Q: What does PBEsol give for TiLi (space group P4/nmm)?
A: The theoretical band gap is 0.00 eV.

Q: What does HSE06@PBE give for GeSi₅N₈ (space group Pm) (+2% uniaxial strain along [010], other dimensions held)?
A: The theoretical band gap is 5.10 eV.

Task: estimate the PBE result for Co₂Ni₂SiGe (space group P-6m2) (at 4 GPa).
Answer: theoretical band gap 0.00 eV

Task: estimate the PBE result for strontium zirconium oxide (space group Pnma) (+2.25% biaxial strain in the (001) plane, other dimensions held).
Answer: theoretical band gap 3.61 eV